Compound & Space group & Case & Functional & Remark & Result \\
\hline
BaMg5Pt2 & Immm & (100) surface, 10.8 Å thick layer & GAM & doubtful: it includes the strain energy of another functional's geometry & specific surface energy 0.8 J/m2 \\
NbNi2Al3 & P4/mmm & neutral Al vacancy (8-fold site), 24-atom cell, from the pure elements & DFT (PBEsol) & - & formation energy 3.0 eV \\
SrCa2ZnN & P4/mmm & - & HISS & - & electronic DOS in a window of about ±0.4 eV centered on the Fermi energy 0.509 states/eV per atom \\
Sc2PAs & P4/mmm & Sn at the As position, 1 out of 8 & hybrid DFT (HSE06) & - & electronic DOS in a window of about ±0.4 eV centered on the Fermi energy 0.165 states/eV per atom \\
VHf2Se2S4 & C2/m & - & DFT (LDA) & - & net magnetization 0.1 Bohr magnetons per atom \\
Ta3Mo4Cr & P4/mmm & - & PBEsol+DMFT & - & largest lasting magnetic moment of any d shell in the paramagnetic regime 0.108 Bohr magnetons; largest instantaneous d-shell moment m_inst 1.950 Bohr magnetons \\
Y2Rh2Zn & Immm & (010) surface, 11.6 Å thick layer & DFT (LDA) & - & electronic DOS in a window of about ±0.2 eV centered on the Fermi energy 0.539 states/eV per atom \\
Pd13Si2 & P-1 & (100) surface, 9.7 Å thick layer & DFT (r2SCAN) & - & calculated VBM–CBM gap 0.0 eV \\
Ba2HfOS3 & Immm & P at the S position (next to 1 Hf), 1 out of 15 & DFT (r2SCAN) & doubtful & highest spin magnetic moment among all atomic sites 0.553 Bohr magnetons \\
Ca3Bi3As2PSe3 & Cm & - & hybrid DFT (HSE06) & - & calculated VBM–CBM gap 1.4 eV \\
Ca2OS & Pmmn & - & MACE-MPA-0 (machine-learned potential) & - & heat of formation -2.5 eV/atom \\
TaWCN & P-6m2 & (11-20) surface, 5.8 Å film & HISS & - & calculated VBM–CBM gap 0.0 eV \\